Compound & Space group & Method & Result \\
\hline
CsFeP & No. 129 & r²SCAN & crystallographic density Dx 3.66 g/cc; E_hull (compound itself excluded from the hull) -26 meV per atom; atomization energy per atom 3.34 eV/atom; density of states at the Fermi energy 0.62 per eV per atom \\
Rb2SnBr6 & P4/mnc & GGA-PBE & average volume per atom 37.3 Å^3/atom \\